Calculated properties

BaO₈Sr₅Zr (Immm) / hybrid DFT (HSE06) / computed smallest direct gap 4.848 eV
C₉Si₂Sn (P4̄m2), uniaxial strain ε = +2.4% along [110] / hybrid DFT (HSE06) (remark: doubtful) / computed smallest direct gap 0.882 eV
AlAs₅B₂Ga₂ (Cm), biaxial ε∥ = -0.5%, (010) plane / AK13 / computed smallest direct gap 1.502 eV
elpasolite Br₆Cs₂NaY, biaxial ε∥ = -0.8%, (001) plane / PBE0@PBE / computed smallest direct gap 6.423 eV
Br₂O₄Pb₂SnTe (Amm2), +2.4% biaxial strain in (100), no Poisson relaxation / r2SCANh / computed smallest direct gap 2.507 eV
CS2 (Cmce), at 2 GPa / r2SCAN+D3(BJ) / computed smallest direct gap 2.768 eV
ordered Hf₀.₇₅Ti₀.₂₅O₂ (R3̄m) / hybrid DFT (HSE06) / computed smallest direct gap 3.676 eV
CaSiF6 (R-3), +2% uniaxial strain along [0001] / mTASK / computed smallest direct gap 11.86 eV